With DFT-PBE, we obtain for Co2 Y1 in P6₃/mmc an E_form of -0.17 eV per atom.

Calculations on Ba1 Ni4 O8 in R3̄m with r²SCAN+U yield an E_form of -1.25 eV per atom.

With DFT-r2SCAN, we obtain for LiSrBi in F-43m an E_form of -0.85 eV per atom.

Calculations on V3NiN in Cmcm with DFT-PBE yield an E_form of -0.60 eV per atom.

Calculations on Ag2 As1 K1 in I4₁/amd with DFT-r2SCAN yield an E_form of -0.15 eV per atom.

With r²SCAN+rVV10, we obtain for F8 Re1 Sn1 in P4/mmm an E_form of -2.42 eV per atom.

With r²SCAN+rVV10, we obtain for Bi8 Mg9 in R3̄m an E_form of -0.21 eV per atom.

Calculations on B3 Be1 Ir1 W1 in Pmn2₁ (no spin) with DFT-r2SCAN yield an E_form of -0.27 eV per atom.

With DFT-PBE, we obtain for Bi1 Te1 Th1 in I4/mmm an E_form of -0.88 eV per atom.

With r²SCAN+rVV10, we obtain for La2CCl2 in R-3m an E_form of -1.68 eV per atom.

Calculations on iron dioxide in Pbca with DFT-r2SCAN yield an E_form of -1.22 eV per atom.

With DFT-HSE06, we obtain for Ra2AcNbO6 in C2/m an E_form of -2.99 eV per atom.

With DFT-r2SCAN, we obtain for B2 Co4 Hf3 Ni1 in P4/mbm an E_form of -0.49 eV per atom.

With DFT-r2SCAN, we obtain for C3 Fe17 Y2 in R3̄m an E_form of -0.06 eV per atom.

Calculations on Sr2ZnWO6 in I4/m with r²SCANh yield an E_form of -2.70 eV per atom.

With DFT-PBE, we obtain for Ni1 Pt2 Zn1 in I4/mmm an E_form of -0.31 eV per atom.

With DFT-HSE06, we obtain for Ba1 Hg1 O2 in R3̄m an E_form of -1.66 eV per atom.

With r²SCAN+rVV10, we obtain for CuFe4S4 in Pmmn an E_form of -0.40 eV per atom.

With r²SCAN+U+rVV10, we obtain for FeI2 in C2/m an E_form of -0.43 eV per atom. Experimentally, FeI2 (P-3m1) has a formation enthalpy of -113 kJ/mol (298 K).

With r²SCAN+rVV10, we obtain for Br6 Ca1 Cs2 Y1 in R3m an E_form of -2.10 eV per atom.

With DFT-PBE, we obtain for Ba5 I2 O12 in R3̄m (no spin) an E_form of -1.80 eV per atom. Measurements on Ba5 I2 O12 (phase not stated) find a formation enthalpy of -944.7 kcal/mol (298 K).

Calculations on As1 Mn3 Sb2 in C2/c with DFT-r2SCAN yield an E_form of -0.28 eV per atom.

Calculations on Ni2Zn2B in C2/m with DFT-r2SCAN yield an E_form of -0.23 eV per atom.

Calculations on Al1 In2 N3 in Cmc2₁ with DFT-r2SCAN yield an E_form of -0.60 eV per atom.